Calculated properties

## scandium trialuminide (space group Pm-3m), Ga diffusion by exchange with a vacancy, on Al's site, paired with a vacancy of Al
r²SCAN results
Bader charge of Ga (at the transition state): -0.99 e
magnetic moment of Ga (at the transition state): 0.0 μB
relaxation volume (at the transition state): 2.1 Å³
shortest Ga-Al distance (at the transition state): 2.85 Å
shortest Ga-Sc distance (at the transition state): 2.87 Å

## stack of α-In2Se3-type Ga2Se3 (fourfold side down), α-In2Se3-type Ga2Se3 (fourfold side up) and α-In2Se3-type Ga2Se3 (fourfold side down) (bottom to top) in AbBcA BaCcB CaAbC stacking, sites lettered from the bottom, anions in capitals
r²SCAN+rVV10 results
remark: not checked against measurements
mean electrostatic potential at layer 2's atoms minus layer 1's (from the bottom): 40.5 mV
electron transfer upward from layer 1 to layer 2: -0.92 ×10¹² cm⁻²
mean electrostatic potential at layer 3's atoms minus layer 2's (from the bottom): -24.3 mV
electron transfer upward from layer 2 to layer 3: 0.64 ×10¹² cm⁻²

## amorphous MoO3 with 4.1 OH/nm² (model of the native oxide on Mo), reaction Ru(C6H6)(chd) → Ru(C6H6)* + chd (Ru(C6H6)(chd) = (benzene)(1,3-cyclohexadiene)ruthenium), 1.46 nm² cell
HSE06-D3(BJ)//r²SCAN+rVV10 results
remark: not checked against measurements; one patch of a glass that a learned potential made
reaction energy (from the separated reactants to the separated products): -0.36 eV

## isolated neutral Xe–Au atom pair, lowest electronic state found, classical scattering by the repulsive part of the potential, by centre-of-mass energy
scalar-relativistic MP2 results
remark: not checked against measurements; less sure, as one determinant describes the pair poorly
momentum-transfer cross section (at 1000 eV): 2.31 Å²
momentum-transfer cross section (at 3000 eV): 1.29 Å²

## pyrrole adsorbed on TiN(111), with a full layer of NH in the places of the next N, coverage 1.08 per nm², intact
r²SCAN+rVV10 results
remark: not checked against measurements; an idealized termination
adsorption energy (negative if bound): -0.47 eV

## adsorbate-free Ge(001)-(2×1), reaction BH3(g) → BH2* + H* (dissociative adsorption; BH2 goes to the B atom and H to the Ge atom) at the two atoms of one dimer (bare Ge and bare B), 2.56 nm² cell
rev-vdW-DF2//r²SCAN+rVV10 results
remark: r2SCAN+rVV10 missed its lab check on barriers; a higher saddle may lie on the way; a lower path may exist; the saddle covers only a later part of the step
activation barrier (from the adsorbed state): 0.62 eV
transition-state energy (relative to the separated reactants): -1.27 eV
reverse barrier: 0.13 eV

## cubic yttria, V_{O}-V_{O} complex, in its lowest form at each charge
HSE results
remark: the supercell may bias an open shell's anisotropy; not checked against measurements
slope of the formation energy with tensile biaxial strain in the (001) plane (charge +1, Fermi level at the valence band top, minimum over orientations): -31 meV/%
slope of the formation energy with tensile biaxial strain in the (001) plane (charge +1, Fermi level at the valence band top, maximum over orientations): 5 meV/%
slope of the formation energy with tensile strain under uniaxial stress along [110] (charge +1, Fermi level at the valence band top, minimum over orientations): -20 meV/%
slope of the formation energy with tensile strain under uniaxial stress along [110] (charge +1, Fermi level at the valence band top, maximum over orientations): 23 meV/%

## diamond cubic Si (space group Fd-3m), Mg on Si's site, charge 0, spin 1, about C3v symmetry, nucleus: Si with 4 Si at 2.34 to 2.36 Å, 3.69 Å from the atom with the most spin, mean of 3 alike
HSE results
net spin on the atom (in its Voronoi cell): 0.026 electrons
net s spin on the atom (in its PAW sphere): 0.002 electrons
net p spin on the atom (in its PAW sphere): 0.011 electrons
net d spin on the atom (in its PAW sphere): 0.001 electrons

## amorphous In-Ga-Zn-O (In:Ga:Zn = 5:1:3), In atom (with a share of the trapped electrons; neighbours O at 2.11, 2.16, 2.25 and 2.41 Å; nearest metal In at 2.87 Å; 3.38 Å from the defect) at interstitial H (charge -1; as a hydroxyl; nearest metals Zn at 2.6 Å, In at 2.8 Å, In at 2.9 Å, In at 3.1 Å and In at 3.1 Å)
r²SCAN ΔSCF results
remark: not checked against measurements; a learned potential made the glass; metals trap two of the electrons, and in HSE06 such forms are almost never as stable as charge +1; includes a lasting rearrangement of the glass; without the cell's charged background, about 0.2 eV higher per unit of positive charge
core-level In 3d binding-energy shift (relative to its element's mean in the defect-free film): -0.23 eV

## amorphous In-Ga-Zn oxide (In:Ga:Zn = 10:1:1), In atom (bonded to 5 O and 1 H; to 5 O without the defect; 1.98 Å from the defect) at interstitial H (charge -1; as H on metal; nearest metals In at 1.8 Å, In at 2.0 Å, Ga at 3.2 Å, In at 3.3 Å and Zn at 3.5 Å)
r²SCAN results
remark: such values missed their lab check, which had only other elements; a learned potential made the glass; usually not the lowest form at this charge
quadrupole coupling C_Q of ¹¹⁵In: -156 MHz
field-gradient asymmetry η: 0.78

## SiO2(101) (α-cristobalite, single SiOH: 4.9 nm⁻²), surface O atom (bonded to Si, and to Si of the adsorbate; 0.3 Å below the adsorbate-free surface's top heavy atom) beside the adsorbed product of the step O-H* + Si(nPr)Cl3 → O-Si(nPr)Cl2* + HCl, coverage 0.61 per nm²
HSE06 ΔSCF on r²SCAN+rVV10 geometries results
remark: its lab check passed, but had no case like this; the product may have lower forms
core-level O 1s binding energy (from the vacuum level of the adsorbate-free surface, calibrated to one measured line): 538.14 eV
core-level O 1s binding-energy shift (relative to the substrate's own line): 0.19 eV

## C14 Cu2Cd, r2SCAN structure
HSE results
ballistic conductance per area (across the (0001) plane): 0.674 ×10¹⁵ S/m²
ballistic conductance per area (across the (10-10) plane): 0.837 ×10¹⁵ S/m²
ballistic conductance per area (across the (11-20) plane): 0.861 ×10¹⁵ S/m²
ballistic conductance per area (across the (10-11) plane): 0.816 ×10¹⁵ S/m²

## reduced-density amorphous InGaZnO4 (ρ = 4.75 g cm⁻³), O atom (neighbours Ga at 1.84 Å (which has 4 O), In at 2.12 Å (5 O), In at 2.13 Å (6 O)), defect-free, quenched sample 3, 1 eV broadening, energy scale calibrated to ZnO's measured peak
r²SCAN with a full core hole results
remark: such values missed their lab check; a learned potential made the glass
onset of the O K-edge absorption (where the cross-section reaches 0.25 Mb): 532.07 eV
centroid of the O K-edge absorption (over 528 to 548 eV): 538.26 eV
peak energy of the O K-edge absorption (1st of 2 peaks): 533.8 eV
peak energy of the O K-edge absorption (2nd of 2 peaks): 538.0 eV

## Au_4 cluster on hydroxylated α-Al2O3(0001) with 15.3 bridging OH groups per nm², unreacted with the surface
rev-vdW-DF2 results
remark: the same calculation in r2SCAN+rVV10 missed its lab check; the flat form may be barely stable, or a saddle; the flat form isn't level
energy of the heaped or upright form less the flat-lying form: -1.05 eV

## amorphous HfO2 with 6.7 OH per nm², surface Hf atom (bonded to 6 O; 3.3 Å below the surface's top heavy atom; one of 4 alike)
r²SCAN on r²SCAN+rVV10 geometries results
remark: one small patch, and a learned potential made the glass
Bader charge of Hf (ground state): 2.60 e
Bader charge of Hf (with the core hole, counting its charge): 2.74 e
range of the initial-state Hf 4f7/2 shifts over the like atoms (highest less lowest): 0.08 eV

## amorphous In-Ga-Zn-O (In:Ga:Zn = 2:1:1), O atom (bonded to 2 In and 2 Zn; 3.78 Å from the defect) at an O vacancy holding two H (charge 0; as two H on metals; the missing O was bonded to 2 In and 2 Zn; nearest metals Zn at 2.0 Å, In at 2.1 Å, In at 2.2 Å, Zn at 2.5 Å and Zn at 3.4 Å)
r²SCAN results
remark: not checked against measurements; a learned potential made the glass; with the core hole its sign may differ
initial-state O 1s binding-energy shift (relative to its element's mean in the defect-free film): 0.27 eV
initial-state O 1s binding-energy shift (relative to the same atom without the defect): 0.08 eV